First-principles data

Crystal; Symmetry; System; Functional; Result
Co3PtPd2; C2/m; -; DFT-r2SCAN; "lattice constant a 11.16 Å; lattice constant b 2.680 Å; lattice constant c 5.461 Å; density 12.27 g/cm³; mean distance to the nearest neighbour 2.562 Å; β of the conventional cell 104.4 °"
Ta4CuGa; I422; Ni substituting for Cu, 1 in 4; DFT-r2SCAN; "lattice constant a 6.250 Å; lattice constant c 5.005 Å; mean distance from the doped site to its 10 nearest neighbours 2.616 Å; change in volume per atom -0.266 %"